Simulation summary

formula	symmetry	system	theory	remark	result
(110) surface of CuCl	-	reaction Cu(PEt3)* + PEt3(g) → Cu(PEt3)2* at a top Cu atom (originally bonded to 3 Cl), periodic surface cell, 1.60 nm² in area	HSE06-D3(BJ)//r2SCAN+rVV10	not checked against measurements; the whole slab distorted, so it may not be the real surface	ΔE_uptake of the ligand -1.40 eV
reaction of VCl4 with SiH2Cl2 to form V(SiHCl2)Cl3 and HCl in the gas phase	-	-	transition-state theory with Eckart tunneling on r2SCAN-D4//ωB97X-D3(BJ)	not checked against measurements; spin-contaminated	log10 of the high-pressure-limit rate constant (cm³ molecule⁻¹ s⁻¹) at 100 °C -35.9; log10 of the high-pressure-limit rate constant (cm³ molecule⁻¹ s⁻¹) at 200 °C -31.3; log10 of the high-pressure-limit rate constant (cm³ molecule⁻¹ s⁻¹) at 300 °C -28.2; log10 of the high-pressure-limit rate constant (cm³ molecule⁻¹ s⁻¹) at 400 °C -26.1
bare Pd(111)	-	Cl atom (in Cl4W; bonded to W) of the adsorbed product of the step WCl5 → WCl4* + Cl*, coverage 0.95 per nm²	PBEsol ΔSCF on r2SCAN+rVV10 geometries	its lab check passed, but had no case like this; the product may have lower forms	Cl 2p3/2 binding energy (referenced to the Fermi level, calibrated to one measured line) 198.15 eV
reaction PtF6* → PtF5* + F* on Si-terminated PtSi(011) (axes b < a < c) precovered with 5.1 F per nm²	-	slab area 1.58 × 10⁻¹⁴ cm² per cell	optB88-vdW//rev-vdW-DF2	the same calculation in rev-vdW-DF2 missed its lab check on clean surfaces' barriers; the barrier may be too high, as the path starts above the reactants' lowest state; the surface itself rearranges; the layer rearranges into a higher form than its reference, and a lower one may exist; a lower path, on which other bonds change too, may exist; further bonds break past the saddle	coverage-induced shift of the transition-state energy from its clean-surface value, both relative to the gas phase 2.64 eV
ZnO (P63mc) with V on 2.78% of the Zn sites (1.2×10²¹ cm⁻³)	-	periodic array of neutral dopants, at the undoped r2SCAN lattice, no spin-orbit coupling	HSE06 on r2SCAN geometries	not checked against measurements	theoretical host bandgap before doping 2.514 eV
amorphous GeO2	-	reaction Ge-O + NH3 → Ge-NH2 + H-O of one molecule with one Ge-O bond, at one 1.76 Å bond picked for a low product, with the attacked Ge bonded to 4 O, and the leaving O to 2 Ge at an angle of 142° to the bond, with the molecule beside it, before it reacts	r2SCAN+rVV10	a learned potential made the glass	interatomic distance from the attacked Ge center to the leaving-group O 1.85 angstrom; Ge···N separation of the attacked centre and the guest molecule's N 2.06 angstrom; distance between the N of the molecule and the transferred H 1.03 angstrom; separation between the departing oxygen and the hydrogen being transferred 2.48 angstrom
adsorbate-free GaSb(110)	-	reaction PH2C(CH3)3(g) → PHC(CH3)3* + H* (dissociative adsorption; PHC(CH3)3 goes to the Ga atom and H to the Sb atom) at two bonded surface atoms (bare Ga and bare Sb), slab model with a 1.58 nm² lateral cell	ωB97M-V//r2SCAN+rVV10	r2SCAN+rVV10 missed its lab check on barriers	activation energy with respect to the adsorbed reactant 1.84 eV; E_TS relative to separated reactants 0.63 eV; backward reaction barrier 0.96 eV
O-vacancy defect near the HfO2(100) (orthorhombic)/SiO2 (amorphous) interface	-	3.0 Å inside o-HfO2 from interface #1, site with 4 Hf neighbours	HISS	one site in one model; a metastable level in HSE06; the same calculation in HSE06 missed its lab check	(0/-1) charge transition level above the VBM of orthorhombic HfO2 6.24 eV; (-1/-2) charge transition level above the VBM of orthorhombic HfO2 6.12 eV
H2O on Cl/Mo(321) at an Cl precoverage of 7.2 atoms/nm²	-	slab area 1.11 × 10⁻¹⁴ cm² per cell	rev-vdW-DF2	-	minimum bond length from adsorbed-species oxygen to surface molybdenum 2.34 angstrom; maximum O–H bond distance in the adsorbate 1.00 angstrom
β-Ga2O3	C2/m	Hf–Li complex (Hf(Ga)–Li(Ga)), charge 0, spin 1/2, on the Ga site with 6 O at a mean 2.00 Å and the Ga site with 6 O at a mean 2.00 Å, about C1 symmetry, nucleus: Hf with 6 O at 1.93 to 2.23 Å, part of the defect, 4.73 Å from the atom with the most spin	HSE06	the isotropic part lacks core polarization	¹⁷⁷Hf HFC principal value A_ii (lowest in magnitude) -0.07 MHz; intermediate-magnitude principal value of the ¹⁷⁷Hf hyperfine tensor -0.14 MHz; hafnium-177 hyperfine interaction tensor eigenvalue farthest from zero -0.16 MHz
reaction AlI3* → AlI2* + I* on Al/Rh-terminated RhAl(110) precovered with 4.9 I per nm²	-	slab area 1.01 × 10⁻¹⁴ cm² per cell	harmonic transition-state theory on optB88-vdW//rev-vdW-DF2	the same calculation in rev-vdW-DF2 missed its lab check on clean surfaces' barriers; an adsorbed state may be short-lived; the barrier may be too high, as the path starts above the reactants' lowest state; no saddle, and the path may rise further; may be too fast, as any rise to the separated fragments isn't counted	200 °C forward rate constant, log10(k/s⁻¹) 8.0; 300 °C forward rate constant, log10(k/s⁻¹) 8.8; 400 °C forward rate constant, log10(k/s⁻¹) 9.4
gaseous In(C5Me5)	-	name: (pentamethylcyclopentadienyl)indium	binary-encounter-Bethe (BEB) theory on G0W0 levels//ωB97X-D3(BJ)	this method missed its lab check	total electron ionization (EI) cross-section maximum 32.2 Å²